DFT results

CrVO4 (chromium(III) vanadate) [Cc] by r2SCAN+U -> theoretical Kane parameter Ep for the transition across the lowest direct bandgap 0.05 eV, theoretical optical absorption edge minus bandgap 0.23 eV, Δn(589 nm) 0.537, real refractive index (589 nm) 2.93
wurtzite gallium mononitride by r2SCAN -> theoretical Kane parameter Ep for the transition across the lowest direct bandgap 11.46 eV
Dy6ZnTiO12 [Cm], gap: HSE06, wavelength: 589, thickness: 500 by r2SCAN (remark: 4f levels left out) -> theoretical Kane parameter Ep for the transition across the lowest direct bandgap 0.00 eV
B1 caesium hydride by r2SCAN -> theoretical Kane parameter Ep for the transition across the lowest direct bandgap 1.26 eV